Calculated properties

compound & space group & method & magnetic moment [Bohr magnetons per atom] \\
\hline
Sc4BiSb2 & I-42d & r2SCAN & 0.4 \\
ordered Sr$_{0.25}$Ca$_{0.75}$ & Pmm2, #25 & r2SCAN & 0.0 \\